First-principles data

Within PET-OMat-S (machine-learned potential), the (001) surface plane of Pd5CoFe6 in Immm (t_film = 16.8 Å) is found to have a γ_surf of 1.7 J/m^2.
The (100) surface plane of In2Tl3I5 in C2/m (t_film = 14.0 Å) was studied in DFT-HSE06 (remark: doubtful: the cells may differ in a second way, such as a distortion that only some of them made, so their differences needn't come from the stated change), where its γ_surf equals 0.1 J/m^2.
The (010) surface of Mg2ZrIr3 in Cmmm (20.1 Å film) was studied in DFT-HSE06 (remark: doubtful: it includes the strain energy of another functional's geometry), where its γ_surf equals 2.4 J/m^2.
Within SevenNet-0 (machine-learned potential), the (100) surface plane of In3Ni in P42/mnm (t_film = 10.1 Å) is found to have a γ_surf of 0.6 J/m^2.